| Formula | Space group | Case | observed | Theory | Remark | Result |
|---|---|---|---|---|---|---|
| tetragonal Fe₄Ir | I4/m | +2.4% (100) biaxial strain, out-of-plane dimension fixed | - | GGA-PBEsol | - | DOS within ~0.2 eV of EF 0.886 states/eV per atom; degree of spin polarisation around EF 11.61 %; max. atomic spin moment ms 2.559 Bohr magnetons; average in-plane stress (tensile positive) 9.994 GPa |
| cubic SiC₂N₄ | Pn3̄m | (111)-plane biaxial strain: +2.4% | - | TASK | - | theoretical Eg 5.53 eV |
| monoclinic Ru₃Pt₂Ag | Cm | (001)-plane biaxial strain: -0.5% | - | r2SCAN meta-GGA | - | lattice parameter a 14.29 angstrom; b-axis lattice constant 2.711 angstrom; unit-cell parameter c 4.800 angstrom; theoretical density 15.16 g cm⁻³; average nearest-neighbour interatomic distance 2.635 angstrom; shortest Pt–neighbor distance in the first coordination shell 2.615 angstrom |
| rhombohedral ZnCdSe₂ | R3m | - | - | PET-OMat-S+D3(BJ) (machine-learned potential) | - | C44 16.76 GPa; isotropic Poisson ratio (VRH) 0.342; polycrystalline P-wave velocity 3.843 km s⁻¹; polycrystalline shear wave velocity 1.882 km s⁻¹; Debye characteristic temperature from elastic data 213.5 K |
| tetragonal HfCoIn₅ | P4/mmm | - | - | GGA-PBEsol | without LO-TO splitting | highest-frequency Γ mode without LO–TO splitting 211 1/cm |
| rhombohedral Bi₂S₂Se | R3̄m | - | - | PET-OMAD-S+D3(BJ) (machine-learned potential) | - | cell volume per atom 24.9 Å³/atom |
| AgAlSe2 | Ibam | - | AgAlSe2 (chalcopyrite, I-42d): band gap = 2.55 eV | r2SCANh | - | theoretical Eg 2.59 eV |
| tetragonal Ti₃NbCoAl₅ | P4mm | uniaxial strain ε = -1% along [001] | - | GGA-PBEsol | - | cell volume per atom 14.9 Å³/atom |
| orthorhombic In₄B₃P₇ | Imm2 | - | - | r2SCAN meta-GGA | doubtful | electron effective mass 0.33 m_e |
| orthorhombic MoZn₂ | Cmcm | - | - | PET-OMat-S (machine-learned potential) | - | cell volume per atom 15.0 Å³/atom |
| tetragonal BaRuO₄ | I4₁/a | - | - | GGA-PBEsol | not the ground state | max. atomic spin moment ms 0.754 Bohr magnetons |
| trigonal HfWMn₄ | P3̄m1 | - | - | r2SCAN meta-GGA | - | DOS within ~0.4 eV of EF 1.278 states/eV per atom; G_VRH 76.83 GPa; Young's modulus E in the Hill approximation 210.3 GPa; C11 372.8 GPa; C12 236.1 GPa; C13 192.0 GPa |
| orthorhombic FeCoPtNi | Pmmm | - | - | GGA-PBEsol | - | lattice parameter a 3.585 angstrom; b-axis lattice constant 3.607 angstrom; unit-cell parameter c 3.686 angstrom; theoretical density 12.84 g cm⁻³; average nearest-neighbour interatomic distance 2.543 angstrom |
| Cu2Ge3 | P63/mmc | on the lattice of Au2Ge3 | - | DFT-LDA | - | DOS within ~0.2 eV of EF 0.509 states/eV per atom |
| tetragonal Zr₃TaPt₄Pd₈ | I4/mmm | - | - | GGA-PBEsol | - | formation enthalpy -0.80 eV atom⁻¹ |
| Ir3Mg4 | R-3m | - | - | r2SCAN meta-GGA | doubtful: it relaxed to a cell whose proportions differ from the given one's by over 8% | DOS within ~0.2 eV of EF 0.807 states/eV per atom |